DFT results

1. Ca2TiSn2O8 in C2/m, #12: HSE06 calculated E_gap 4.2 eV
2. Ba(OCN)I in Pnma, #62: r²SCAN shifted to the HSE06 gap n∞ 1.86, electronic dielectric constant 3.44, index of refraction n for 589 nm light 1.90, double refraction at long wavelengths 0.161, birefringence Δn at 589 nm 0.170, Abbe value 31
3. HfTiMnRh in F-43m: r²SCAN DOS at EF 0.24 per eV per atom
4. CoHf3Se6 in R-3, #148: r²SCAN closest Co–Se contact distance 2.60 Å, closest Hf–Se contact distance 2.68 Å